DFT results

DD-PBE0 on HSE06 geometries run on c-Si, substitutional vanadium, charge -1, spin 1, about Td symmetry, nucleus: Si with 3 Si at 2.34 Å and 1 V at 2.45 Å, 2.45 Å from the atom with the most spin, mean of 4 alike finished: N↑ − N↓ in the atom's Voronoi cell = -0.020 electrons